DFT results

HfTiS4 (C2/m)
functional: LAK
remark: doubtful: it includes the strain energy of another functional's geometry
heat of formation: -1.7 eV/atom

orthorhombic Ga2Sn4BiAs (Aem2)
functional: SG4
remark: doubtful: it includes the strain energy of another functional's geometry
heat of formation: 0.1 eV/atom

rhombohedral AgSbO2 (R-3m)
functional: HSE
heat of formation: 0.0 eV/atom

tetragonal TiTaNiGe5 (P4/mmm)
functional: WC
remark: doubtful: it includes the strain energy of another functional's geometry
heat of formation: -0.1 eV/atom

monoclinic Cr2TaNbC4 (P2/m)
functional: r²SCAN
heat of formation: -0.3 eV/atom

orthorhombic B4N3Sb (Amm2)
functional: r²SCAN
heat of formation: -0.2 eV/atom

tetragonal BaSrCa2Te8 (P422)
functional: SCAN
remark: doubtful: it includes the strain energy of another functional's geometry
heat of formation: -1.3 eV/atom

trigonal SnZnTe2 (P3m1)
functional: PBEsol+D3(BJ)
heat of formation: -0.1 eV/atom

W2CrTe4Se2 (P3m1), spins ferromagnetic
functional: rev-vdW-DF2
heat of formation: -0.1 eV/atom

Sr3SiS (Pm-3m)
functional: GGA-PBEsol
heat of formation: -0.8 eV/atom

rhombohedral In3Se2 (R-3m)
functional: GGA-PBEsol
heat of formation: -0.4 eV/atom

Cu2CdGeSeS3 (P1), P1 order with 50% unlike pairs
functional: DFT-LDA
remark: doubtful: it includes the strain energy of another functional's geometry
heat of formation: -0.4 eV/atom

rhombohedral Ag2Ni3TaO8 (R-3m)
functional: PBE+U
heat of formation: -1.4 eV/atom

orthorhombic WMo2CrC4 (Imm2), ordered Imm2 structure with 44% unlike-atom pairs
functional: SCAN+rVV10
remark: doubtful: it includes the strain energy of another functional's geometry
heat of formation: 0.0 eV/atom

tetragonal Ti2Co2In (P4/mbm)
functional: MACE-MPA-0 (machine-learned potential)
heat of formation: -0.3 eV/atom

trigonal LaSiNbO6 (P-31c)
functional: HSE
heat of formation: -3.0 eV/atom